We ran r²SCAN+rVV10 on the reaction O-H* + SiH3(NiPr2) → O-SiH3* + HNiPr2 (first ligand exchange) on anatase TiO2(001) with a terminal hydroxyl coverage of 4.7 OH/nm² (A = 1.28 nm² per surface cell) (remark: not checked against measurements) and found that its adsorption energy before reaction (negative if bound) is -0.90 eV, its reaction energy (from the separated reactants to the separated products) is -0.78 eV, its reaction energy (from the separated reactants to the adsorbed products, before desorption) is -1.20 eV and its desorption energy of the gaseous product is 0.42 eV.

We ran PBEsol on HSE06 geometries on a silver dopant on a tin site in cassiterite (SnO2) (charge -1, spin 1, about D2h symmetry, nucleus: Sn with 6 O at 2.02 to 2.08 Å, 3.19 Å from the atom with the most spin, mean of 2 alike) and found that its net spin on the atom (in its Voronoi cell) is 0.001 electrons.

We ran rev-vdW-DF2 on a bilayer of GaSe-type Ga2SSe (S-Ga-Ga-Se from the bottom) on SnS2 midway between AbC AccA and AbC BaaB stacking (sites lettered from the bottom, anions in capitals, strained to a common lattice) (remark: not checked against measurements) and found that its electrostatic potential step (vacuum above minus below) is 307.4 mV.

We ran rev-vdW-DF2 on an ordered monolayer of the aminosilane C14H16F17NSi (O-H* + R-SiMe2(NMe2) → O-SiMe2R* + HNMe2, R = 1H,1H,2H,2H-perfluorodecyl) on hydroxylated wurtzite ZnO(0001), with 5.6 bridging OH per nm² (remark: this kind of calculation missed its lab check; the polar slab has an unscreened field) and found that its packing density with the lowest energy per molecule (out of 2.22 and 2.77) is 2.77 molecules/nm².

When an interstitial O2 molecule in a-InZnO with In:Zn = 1:3 (average over sites adjacent to voids) is calculated with HISS (remark: a learned potential made the glass; not checked against measurements, and a related check on crystals missed), the effective correlation energy U is 0.54 eV.

We ran rev-vdW-DF2 on Ir(acac)(CO)2 adsorbed on Ir(211) precovered with 7.7 NH per nm² (1.82 nm² cell, acac: acetylacetonate) (remark: it may split as it lands) and found that its net Bader charge on the adsorbate is -0.83 e, its work function change on adsorption is 0.13 eV and its highest harmonic wavenumber of the adsorbate is 3055 cm-1.

When the band of the Si-O stretch of OH bonded to Si (mixed with the motion of the slab's own bonds; the higher in wavenumber of 2 such; 2 modes per cell) at the reacting site before the step O-HfCl3* + glycol → O-HfCl2(OCH2CH2OH)* + HCl (earlier: HfCl4 binds at O-H and loses Cl as HCl) on SiO2(101) (α-cristobalite, 4.9 single silanols/nm²) (in-plane cell area of 1.6 nm²) is calculated with rev-vdW-DF2 (remark: not checked against measurements), the infrared intensity (per cell, field normal to the surface) is 1.6 km/mol.

When C on O's site next to Mg on Zr's site in monoclinic ZrO2 [P21/c] (charge 0, spin 1, on the O site with 3 Zr at a mean 2.09 Å, about C1 symmetry, nucleus: O with 3 Zr at 2.03 to 2.13 Å, 2.76 Å from the atom with the most spin) is calculated with PBEsol on HSE06 geometries, the isotropic ¹⁷O hyperfine coupling a is -6.25 MHz, the axial ¹⁷O hyperfine coupling b (A∥ = a + 2b) is -2.86 MHz and the net spin on the atom (in its Voronoi cell) is 0.042 electrons.

When a hexagonal wurtzite Al0.86B0.14N(0001) slab between the N-terminated (111) surfaces of two VN electrodes shorted together (8 cation planes thick, ordered alloy with zigzag chains of the rarer cation, rock-salt VN strained to fit the film, single domain, at the interface that the polarization points toward) is calculated with r²SCAN+rVV10 (remark: not checked against measurements; an electrode reconstructed; an interface reacted), the distance from the film's outermost cations to the electrode's first plane is 1.87 Å, the buckling of the electrode's first plane is 0.12 Å, the Bader charge of the nearer half of the electrode is -6.70 e/nm², the mean Bader charge of the film's outermost N is -2.34 e and the greatest height of the film's N beyond its outermost cations is -0.49 Å.

When a slab model of the monoclinic ZrO2 (001) surface (P21/c, free-standing, 6 cation layers) (bare 2×1 supercell of 54 Å² with 2 Sc substituting for Zr and 1 O vacancy, dopants in cation layer 2 from the surface) is calculated with LDA on r²SCAN+rVV10 geometries (remark: the same calculation in r2SCAN+rVV10 missed its lab check; includes a move of the O vacancy to the surface; the doped film is only metastable with the dopants in the middle; includes a rearrangement of a face with the dopants in the middle), the segregation energy from the film's middle (negative if favorable) is -0.316 eV per Sc.

We ran RPBE on rescaled r²SCAN geometries on an unsupported (100) film with a thickness of 0.8 nm, made of AuAl2 [Fm-3m] (5 atomic planes, top and bottom surfaces terminated by aluminum) (remark: not checked against measurements) and found that its excess energy over the bulk crystal (0 K, surplus atoms referred to Al metal) is 0.407 eV/atom and its excess energy per nominal surface area (0 K, surplus atoms referred to Al metal) is 1.41 J/m².

We ran r²SCAN+rVV10//rev-vdW-DF2 on SiClI* → SiCl* + I* on the Mo/Si-terminated (110) surface of tetragonal MoSi2 (remark: the same calculation in rev-vdW-DF2 missed its lab check; no saddle, as the path falls straight to the products) and found that its energy of the proposed path's top above the adsorbed reactant is 0.13 eV.